We ran PBEsol on RbInHf2O6 in P4/mmm and found that its lowest zone-centre optic mode frequency (negative when imaginary) is -60.82 cm^-1, its average ε∞ is 4.388 and its mean long-wavelength refractive index is 2.095.

When COSe in No. 160 (+4.5% (10-10) biaxial strain) is calculated with LDA, the lowest zone-centre optic mode frequency (negative when imaginary) is 89.19 cm^-1.

When CdInAsTe in R3m is calculated with SG4, the lowest zone-centre optic mode frequency (negative when imaginary) is 31.80 cm^-1.

We ran MACE-MPA-0 (machine-learned potential) on Ca2CdAsBi in No. 36 and found that its lowest zone-centre optic mode frequency (negative when imaginary) is 41.31 cm^-1.